Computed values

hydroxylated monoclinic ZrO2(-111), with 4.5 bridging OH per nm², surface Zr atom (bonded to 6 O; 1.3 Å below the adsorbate-free surface's top heavy atom) beside intact adsorbed AlMe2Cl, coverage 0.75 per nm²; r2SCAN ΔSCF on r2SCAN+rVV10 geometries (remark: its lab check passed, but had no case like this; partly dissociated, with a bond stretched by over 18%; a bond of the surface opens; less sure for a transition metal in a compound); Zr 3d5/2 CLS relative to the substrate component 0.44 eV; Zr 3d5/2 core-level shift excluding final-state screening, relative to the same line of the substrate 0.40 eV; core-hole screening contribution to the Zr 3d5/2 BE shift relative to the substrate signal 0.04 eV